Calculated properties

1. RhAu2Zn6 in C2/m: DFT (r2SCAN) elastic constant (C11) 201 GPa, elastic constant (C12) 105 GPa, elastic constant (C13) 88.3 GPa, elastic constant (C22) 172 GPa, elastic constant (C23) 149 GPa, elastic constant (C33) 172 GPa
2. Sr2Zn3 in Cmcm: DFT (r2SCAN) elastic constant (C44) 12.4 GPa, elastic constant (C55) 17.4 GPa, elastic constant (C66) 16.7 GPa
3. Sc2O2Se in P63/mmc: DFT (r2SCAN) elastic constant (C11) 221 GPa, elastic constant (C12) 99.4 GPa, elastic constant (C13) 89.4 GPa, elastic constant (C33) 249 GPa, elastic constant (C44) 82.1 GPa
4. CaBi2TiO6 in R3: DFT (r2SCAN) elastic constant (C15) -12.9 GPa
5. Mo$_{5}$Re$_{24}$ in I-43m: DFT (r2SCAN) elastic constant (C11) 523 GPa, elastic constant (C12) 278 GPa, elastic constant (C44) 80.9 GPa
6. AgGeSiP3 in Cm: DFT (r2SCAN) elastic constant (C11) 172 GPa, elastic constant (C12) 40.7 GPa, elastic constant (C13) 55.0 GPa, elastic constant (C22) 145 GPa, elastic constant (C23) 58.7 GPa, elastic constant (C33) 149 GPa
7. BaSrZnGa in R3m: r2SCAN+rVV10 elastic constant (C11) 44.9 GPa, elastic constant (C12) 6.3 GPa, elastic constant (C13) 9.5 GPa, elastic constant (C33) 25.9 GPa, elastic constant (C44) 5.7 GPa, elastic constant (C14) 3.0 GPa
8. Sc$_{2}$Hf$_{2}$Co$_{3}$ in R-3m: DFT (r2SCAN) elastic constant (C11) 168 GPa, elastic constant (C12) 61.5 GPa, elastic constant (C13) 75.8 GPa, elastic constant (C33) 186 GPa, elastic constant (C44) 75.5 GPa, elastic constant (C14) 20.5 GPa
9. Cr$_{2}$MnGaN in Pmm2: DFT (r2SCAN) elastic constant (C44) 41.3 GPa, elastic constant (C55) 52.7 GPa, elastic constant (C66) 52.4 GPa
10. MoAs$_{2}$O$_{7}$ in P2$_{1}$/c: r2SCAN+U+rVV10 elastic constant (C46) 2.5 GPa
11. Sr$_{3}$SF$_{3}$ in R-3: DFT (r2SCAN) elastic constant (C11) 87.4 GPa, elastic constant (C12) 32.3 GPa, elastic constant (C13) 33.0 GPa, elastic constant (C33) 94.5 GPa, elastic constant (C44) 33.1 GPa, elastic constant (C14) 0.1 GPa
12. C22H24N6O12Zn2 in P-1: r2SCAN+rVV10 elastic constant (C44) 21.2 GPa, elastic constant (C55) 7.9 GPa, elastic constant (C66) 15.8 GPa, elastic constant (C14) -0.8 GPa, elastic constant (C15) -0.3 GPa, elastic constant (C16) -3.3 GPa